{"compound": "V_O–N complex near the a-SiO₂/a-InGaZnO₄ interface", "system": "distance from interface 1 into the amorphous SiO₂: 5.6 Å", "method": "HSE06", "remark": "one site in one model; not checked against measurements", "energy required to remove the N atom to a free neutral atom at fixed defect charge +1 [eV]": 2.50, "energy required to remove the N atom to a free neutral atom at fixed defect charge 0 [eV]": 5.02}
{"compound": "O vacancy complexed with added nitrogen near the interface of an Al₂O₃ film with its Ge(001) substrate", "system": "0.4 Å from the upper (001) face of Ge, interface 1, into amorphous Al₂O₃", "method": "HSE06", "remark": "one site in one model; includes a wider rearrangement of the stack; the carrier is trapped on other atoms nearby; its rebonding leaves an atom further out short of a bond; not checked against measurements", "energy required to remove the N atom to a free neutral atom at fixed defect charge -1 [eV]": 5.88}
{"compound": "an O vacancy with added N near the interface of SiO2 on Si(001) (model 3)", "system": "1.8 Å into the amorphous SiO2 from interface 1", "method": "r2SCAN", "remark": "one site in one model; includes a wider rearrangement of the stack; its depth differs with its charge; not checked against measurements", "energy gained on binding a free nitrogen atom when the Fermi level lies at the valence band maximum of silicon [eV]": 6.80}
{"compound": "V_O–N complex near the m-HfO₂(001)/a-SiO₂ interface", "system": "distance from interface 1 into the amorphous SiO₂: 0.6 Å", "method": "r2SCAN", "remark": "one site in one model; includes a wider rearrangement of the stack; not checked against measurements", "binding energy (positive if bound) relative to a free N atom (Fermi level at the VBM of monoclinic HfO2) [eV]": 2.00}
{"compound": "V_O–N complex near the Al₂SiO₅/GaN(0001) interface", "system": "0.8 Å into amorphous Al₂SiO₅ from interface 1 (Ga face, (0001), of GaN)", "method": "HISS", "remark": "one site in one model; a lower structure may be missing; not checked against measurements", "energy required to remove the N atom to a free neutral atom at fixed defect charge +2 [eV]": 2.21, "binding energy relative to an isolated N atom (positive if bound) with the Fermi level at the valence band maximum of GaN [eV]": 2.30, "binding energy relative to an isolated N atom with the Fermi level at midgap of GaN (positive = bound) [eV]": 3.12}
{"compound": "V_O–N complex near the a-HfO₂/a-In₂O₃ interface", "system": "distance from interface 1 into the amorphous In₂O₃: 6.5 Å", "method": "HSE06", "remark": "one site in one model; a lower structure may be missing; the defect moves or rebonds away from this site; includes a wider rearrangement of the stack; an unsure charge correction; its depth differs with its charge; not checked against measurements", "binding energy with respect to atomic N (positive = exothermic binding) at E_F = E_V of amorphous In₂O₃ [eV]": 12.18, "binding energy of N relative to a free N atom (positive if bound), Fermi level at midgap of amorphous In₂O₃ [eV]": 9.13, "E_bind of N (isolated-atom reference, positive = stable against loss of the atom), E_F at the amorphous In₂O₃ CBM [eV]": 6.07}
{"compound": "an O vacancy with added N near the interface of Al2O3 on Si(001)", "system": "0.2 Å into the amorphous Al2O3 from interface 1, the upper (001) face of Si against Al2O3", "method": "HISS", "remark": "one site in one model; not checked against measurements", "energy required to remove the N atom to a free neutral atom at fixed defect charge 0 [eV]": 5.74, "energy gained on binding a free nitrogen atom when the Fermi level lies at the valence band maximum of silicon [eV]": 5.74, "binding energy E_b with respect to a free N atom (E_F at Si mid-gap, E_b > 0 if bound) [eV]": 6.26, "BE relative to gas-phase atomic N (E_C − E_F = 0 in Si, positive = favorable binding) [eV]": 6.96}